Calculated properties

## boron substituted for silicon at the coincidence interface joining the silicon-terminated (111) faces of CoSi2 and 3C-SiC, solute coverage 1 atom per 1.10 nm², 9:13 coincidence cell, 13.9° rotation, SiC strained 1.5% and 1.5%
r2SCAN results
remark: this method missed its lab check; an idealized interface, with no sites tried inside the SiC; includes a transfer of charge that parted faces wouldn't have
Rice-Wang embrittlement energy per solute atom, signed negative for embrittlers and positive for cohesion enhancers, solute ending up on the SiC fracture surface: 0.84 eV
ΔW_sep/A, solute on the SiC fracture surface: 0.12 J m⁻²

## fluorine impurity at the CSL Σ3 (111)[1-10] symmetric tilt boundary in face-centred cubic iridium, area per solute atom of 0.77 nm²
RPBE results
remark: only its sign in r2SCAN was checked against measurements
Rice-Wang change in work of separation per solute atom, solute left in its as-cleaved position (negative if embrittling): -2.72 eV

## S solute atom at the Σ9 (114) symmetric tilt grain boundary about the [1-10] axis in body-centred cubic Mo, area per solute atom of 0.84 nm²
RPBE results
remark: only its sign in r2SCAN was checked against measurements
Rice-Wang embrittlement energy per solute atom, signed negative for embrittlers and positive for cohesion enhancers, solute at its lowest-energy site on either fracture surface: -2.06 eV

## interstitial N at the (103)[010] symmetric tilt grain boundary in C11b MoSi2, one solute atom per 0.99 nm²
RPBE results
remark: not checked against measurements
Rice-Wang change in work of separation per solute atom, solute left in its as-cleaved position (negative if embrittling): -2.55 eV

## H at the coincidence interface of Rh(111) with Ti-terminated TiN(111), one solute atom per 1.00 nm², matched at 16:13 surface cells, rotated by 13.9°, TiN strained by -0.4% and -0.4%
r2SCAN results
remark: this method missed its lab check; an idealized interface, with no sites tried inside the TiN; the conductor would break within itself first
Rice-Wang embrittlement energy per solute atom, signed negative for embrittlers and positive for cohesion enhancers, solute ending up on the TiN fracture surface: -1.30 eV
ΔW_sep/A, solute on the TiN fracture surface: -0.21 J m⁻²

## Cl substituting for Al at the Σ5 (310)[001] symmetric tilt grain boundary in L12 Al3Sc, one solute atom per 1.06 nm²
PBEsol results
remark: not checked against measurements
Rice-Wang embrittlement energy per solute atom, signed negative for embrittlers and positive for cohesion enhancers, solute at its lowest-energy site on either fracture surface: -2.26 eV

## Mn segregated at the Σ7 (21-30)[0001] symmetric tilt grain boundary in hcp Ru, area per solute atom of 0.61 nm²
RPBE results
remark: only its sign in r2SCAN was checked against measurements; the host has moments that may be an artifact
Rice-Wang change in work of separation per solute atom, solute left in its as-cleaved position (negative if embrittling): -0.23 eV

## Cl_Si substitutional defect at the coincidence-site-lattice interface of Si-terminated CoSi2(111) and Ti(0001), interfacial solute density of one atom per 0.86 nm², 7:12 surface cells in coincidence at 10.9°, titanium layer strained by -2.2% and -2.2%
r2SCAN results
remark: this method missed its lab check; an idealized interface, with no sites tried inside the Ti; the partner has distorted; the fracture surfaces are metastable; the host has moments that may be an artifact; the interface was relaxed in a higher electronic state; the conductor would break within itself first
ΔW_sep per solute atom (Rice-Wang), solute on the Ti fracture surface, negative for embrittlement: -2.72 eV
ΔW_sep (solute on the Ti fracture surface): -0.51 J m⁻²

## H at the coincidence-site interface formed by Cu(111) and wurtzite-type AlN(0001) with Al termination, solute coverage 1 atom per 0.72 nm², 13:9 coincidence cell, 13.9° rotation, AlN strained -2.2% and -2.2%
PBEsol results
remark: the same calculation in r2SCAN missed its lab check; an idealized interface, with no sites tried inside the AlN; the conductor would break within itself first; includes a transfer of charge that parted faces wouldn't have
Rice-Wang embrittlement energy per solute atom, signed negative for embrittlers and positive for cohesion enhancers, solute ending up on the AlN fracture surface: -1.01 eV

## P segregant at the N-terminated Cu(111)/TiN(111) coincidence interface, solute coverage 1 atom per 0.66 nm², 4:3 coincidence cell, 30° rotation, TiN strained -2.4% and -2.4%
r2SCAN results
remark: this method missed its lab check; an idealized interface, with no sites tried inside the TiN
ΔW_sep per solute atom (Rice-Wang), solute on the Cu fracture surface, negative for embrittlement: -0.79 eV
ΔW_sep (solute on the Cu fracture surface): -0.19 J m⁻²

## Si at the coincidence interface of Rh(111) with Si-terminated 3C-SiC(111), solute coverage 1 atom per 0.75 nm², 4:3 coincidence cell, 30° rotation, SiC strained 0.7% and 0.7%
PBEsol results
remark: the same calculation in r2SCAN missed its lab check; an idealized interface, with no sites tried inside the SiC; the conductor would break within itself first
ΔW_sep per solute atom (Rice-Wang), solute on the Rh fracture surface, negative for embrittlement: -0.66 eV

## Zn at the Cu(111)/TaN(0001) coincidence interface with N-terminated WC-type TaN, solute coverage 1 atom per 0.66 nm², 4:3 coincidence cell, 30° rotation, TaN strained -0.6% and -0.6%
RPBE results
remark: the same calculation in r2SCAN missed its lab check; an idealized interface, with no sites tried inside the TaN; the fracture surfaces are metastable
ΔW_sep per solute atom (Rice-Wang), solute on the Cu fracture surface, negative for embrittlement: -0.13 eV

## fcc Rh Σ9 (221)[1-10] symmetrical tilt grain boundary with N impurity, area per solute atom of 0.87 nm²
PBEsol results
remark: only its sign in r2SCAN was checked against measurements
Rice-Wang change in work of separation per solute atom, solute left in its as-cleaved position (negative if embrittling): -1.03 eV

## Pd at the Σ11 (113)[1-10] symmetric tilt grain boundary of fcc Cu, area per solute atom of 0.85 nm²
r2SCAN results
remark: only its sign was checked against measurements
Rice-Wang change in work of separation per solute atom, solute left in its as-cleaved position (negative if embrittling): 0.05 eV
W_sep(segregated) − W_sep(clean), as-cleaved solute position: 0.01 J m⁻²

## S substituting for Si at the metastable form of the coincidence interface of Si-terminated NiSi2(111) with N-terminated TiN(111), solute coverage 1 atom per 0.88 nm², 7:12 coincidence cell, 10.9° rotation, TiN strained -2.8% and -2.8%
r2SCAN results
remark: this method missed its lab check; an idealized interface, with no sites tried inside the TiN; the clean interface may be only metastable; the conductor would break within itself first; the fracture surfaces are metastable
Rice-Wang embrittlement energy per solute atom, signed negative for embrittlers and positive for cohesion enhancers, solute ending up on the NiSi2 fracture surface: -1.78 eV
ΔW_sep/A, solute on the NiSi2 fracture surface: -0.32 J m⁻²

## Al-site Cu at the [1-10] symmetric tilt Σ3 (111) grain boundary in CsCl-type IrAl, area per solute atom of 0.62 nm²
RPBE results
remark: not checked against measurements; the fracture surfaces are metastable
Rice-Wang embrittlement energy per solute atom, signed negative for embrittlers and positive for cohesion enhancers, solute at its lowest-energy site on either fracture surface: 0.15 eV

## Cl at the Mo/SiO2 coincidence phase boundary, (110) plane of Mo against the O-terminated (0001) plane of α-quartz SiO2, solute coverage 1 atom per 1.19 nm², 17:6 coincidence cell, 4.7° rotation, SiO2 strained -0.9% and -4.3%
RPBE results
remark: the same calculation in r2SCAN missed its lab check; an idealized interface, with no sites tried inside the SiO2; the partner has distorted; the conductor would break within itself first; the fracture surfaces are metastable; the bare oxygen-rich face may have a lower form
ΔW_sep per solute atom (Rice-Wang), solute on the Mo fracture surface, negative for embrittlement: -2.45 eV

## Pb solute at the Σ7(321)[-111] STGB of fcc Au, area per solute atom of 0.95 nm²
r2SCAN results
remark: only its sign was checked against measurements
Rice-Wang change in work of separation per solute atom, solute left in its as-cleaved position (negative if embrittling): -0.69 eV
W_sep(segregated) − W_sep(clean), as-cleaved solute position: -0.12 J m⁻²

## fcc Ag symmetric tilt Σ5 (210)/[001] GB with Ni solute, area per solute atom of 0.75 nm²
r2SCAN results
remark: only its sign was checked against measurements
Rice-Wang embrittlement energy per solute atom, signed negative for embrittlers and positive for cohesion enhancers, solute at its lowest-energy site on either fracture surface: 0.20 eV
W_sep(segregated) − W_sep(clean), solute at the lowest-energy site on either fracture surface: 0.04 J m⁻²

## Cl substituting for Si at the coincidence interface of tetragonal MoSi2(110) with Ti(0001), interfacial solute density of one atom per 0.71 nm², 4:9 surface cells in coincidence at 0.1°, titanium layer strained by 2.8% and 2.5%
r2SCAN results
remark: this method missed its lab check; an idealized interface, with no sites tried inside the Ti; a lower structure may exist; a lower, rearranged form isn't counted; the conductor would break within itself first
ΔW_sep per solute atom (Rice-Wang), solute on the Ti fracture surface, negative for embrittlement: -4.29 eV
ΔW_sep (solute on the Ti fracture surface): -0.97 J m⁻²

## Sb substituting for Si at the coincidence interface of B20 CoSi(001) with Ti-terminated TiN(111), one solute atom per 1.15 nm², matched at 6:15 surface cells, rotated by 0°, TiN strained by 1.5% and -2.4%
r2SCAN results
remark: this method missed its lab check; an idealized interface, with no sites tried inside the TiN; the host has moments that may be an artifact; the interface was relaxed in a higher electronic state; the conductor would break within itself first
Rice-Wang embrittlement energy per solute atom, signed negative for embrittlers and positive for cohesion enhancers, solute ending up on the CoSi fracture surface: -1.69 eV
ΔW_sep/A, solute on the CoSi fracture surface: -0.24 J m⁻²

## Al_Si substitutional defect at the (101) twin boundary in MnP-type NiSi, area per solute atom of 1.01 nm²
r2SCAN results
remark: not checked against measurements; the fracture surfaces are metastable
Rice-Wang embrittlement energy per solute atom, signed negative for embrittlers and positive for cohesion enhancers, solute at its lowest-energy site on either fracture surface: 0.11 eV
W_sep(segregated) − W_sep(clean), solute at the lowest-energy site on either fracture surface: 0.02 J m⁻²
FS segregation energy of the solute from a substitutional site in bulk NiSi, minimum-energy site on either fracture surface (negative = bound): -0.04 eV

## B substituting for Si at the coincidence interface of Si-terminated CoSi2(111) with Ta-terminated WC-type TaN(0001), one solute atom per 0.86 nm², matched at 7:12 surface cells, rotated by 10.9°, TaN strained by -2.2% and -2.2%
RPBE results
remark: the same calculation in r2SCAN missed its lab check; an idealized interface, with no sites tried inside the TaN; the conductor would break within itself first
Rice-Wang embrittlement energy per solute atom, signed negative for embrittlers and positive for cohesion enhancers, solute ending up on the TaN fracture surface: 1.41 eV

## Zn at the coincidence interface of Ru(0001) with Al-terminated α-Al2O3(0001), solute coverage 1 atom per 0.76 nm², 3:1 coincidence cell, 30° rotation, Al2O3 strained -1.6% and -1.6%
r2SCAN results
remark: this method missed its lab check; an idealized interface, with no sites tried inside the Al2O3; the cell's two interfaces act on each other across the thin layer
ΔW_sep per solute atom (Rice-Wang), solute on the Ru fracture surface, negative for embrittlement: -0.51 eV
ΔW_sep (solute on the Ru fracture surface): -0.11 J m⁻²